First-principles data

orthorhombic Ge₂SbVO₆ [Amm2] | PET-OMat-S (machine-learned potential) | lowest zone-center optical phonon frequency (negative if imaginary) -154.1 1/cm
Ge2SiC [Pmm2], -2% uniaxial strain along [010] | PBE | lowest zone-center optical phonon frequency (negative if imaginary) 128.9 1/cm
tetragonal KCdSb [P4/nmm], +0.75% [110] uniaxial strain | r2SCAN (remark: doubtful) | lowest zone-center optical phonon frequency (negative if imaginary) 25.18 1/cm
tetragonal LiZnPS₄ [I4̄] | PET-OMat-S (machine-learned potential) | lowest zone-center optical phonon frequency (negative if imaginary) 82.44 1/cm
rhombohedral MgTiO₃ [R3̄], lattice fixed to that of MgSnO₃ | PBEsol | lowest zone-center optical phonon frequency (negative if imaginary) 186.1 1/cm | average ε∞ 4.781 | mean long-wavelength refractive index 2.187 | birefringence n∥ − n⊥ relative to the optic axis -0.327 [lab value: unstrained MgTiO3 (geikielite (hexagonal), R-3): refractive index 2.19 (mean index)]
tetragonal Pb₂BiNbO₆ [P4/mmm] | PBEsol | lowest zone-center optical phonon frequency (negative if imaginary) -218.7 1/cm
tetragonal Mg₄SiGe [P4/mmm], +3% [100] uniaxial strain | PET-MAD-S 1.6+D3(BJ) (machine-learned potential) | lowest zone-center optical phonon frequency (negative if imaginary) 143.3 1/cm
cubic perovskite BaSnO₃ | PBEsol | lowest zone-center optical phonon frequency (negative if imaginary) 126.5 1/cm
rhombohedral In₅P₄As [R3m] | GFN1-xTB (tight binding) | lowest zone-center optical phonon frequency (negative if imaginary) 26.06 1/cm
orthorhombic Mg₂ZnO₃ [Pmmm] | PBEsol | lowest zone-center optical phonon frequency (negative if imaginary) 122.5 1/cm | average ε∞ 3.836 | mean long-wavelength refractive index 1.959
cubic NiAs₂ [Fm3̄m], +0.5% [110] uniaxial strain | MACE-MPA-0 (machine-learned potential) | lowest zone-center optical phonon frequency (negative if imaginary) 129.1 1/cm
FeAg [P4/mmm], on the lattice of FePt | EAM (force field) | lowest zone-center optical phonon frequency (negative if imaginary) 194.8 1/cm
trigonal Ga₃P₂As [P3m1] | LDA | lowest zone-center optical phonon frequency (negative if imaginary) 62.53 1/cm
PbSnSTe [Pmmn], +2.4% uniaxial strain along [001] | r2SCAN | lowest zone-center optical phonon frequency (negative if imaginary) -58.47 1/cm
Ti2Si3C5 [R3m] | PET-MAD-S 1.6 (machine-learned potential) | lowest zone-center optical phonon frequency (negative if imaginary) 103.1 1/cm
cubic RuSi₂ [Fm3̄m], lattice fixed to that of CoSi₂ | PET-OMat-S (machine-learned potential) | lowest zone-center optical phonon frequency (negative if imaginary) 385.3 1/cm